Computed values

- Mg12W11SeO48 (#5): r2SCANh magnetic moment 0.00 μB/atom
- KNa2VO4(112) surface (#121): r2SCAN meta-GGA surface energy 0.64 J/m2
- Lu4MgAl6O16 (#12): DD-r2SCANH with spin-orbit coupling calculated band gap 7.28 eV
- Co13Ni16 (#217): r2SCAN meta-GGA largest atomic moment 2.03 μB, magnetisation 1.31 T, size of the spin polarisation at Fermi level 69 %, lead of parallel spins over the best other order 36 meV per magnetic atom
- orthorhombic antiperovskite Ba3GeO: r2SCANh formation energy -1.52 eV/atom
- K2MgSnO4 (#29): HSE06 hybrid DFT formation energy -1.87 eV/atom
- AlSb (Pm-3n): the study of doping limits (r2SCAN+rVV10, against HSE06's band edges) p-type doping limit above the valence-band top -0.52 eV, n-type doping limit below the conduction-band bottom -0.24 eV, lower doping limit -0.52 eV
- Sn2GeO6 (P321): r2SCAN+rVV10 density 6.85 g/cm³, energy above competing phases 9 meV/atom, cohesive energy 5.01 eV/atom
- Tl2Mg11Cd4Te16 (#8): r2SCAN meta-GGA formation energy -0.84 eV/atom
- NaBa2La5Zn16Al8 (#123): r2SCAN+rVV10 volume 21.8 Å³/atom
- LuAg4Sc3S8(010) surface (#6): r2SCAN meta-GGA surface energy 0.64 J/m2
- NdNi4B (#74): r2SCAN meta-GGA shear modulus 77 GPa, Young's modulus 200 GPa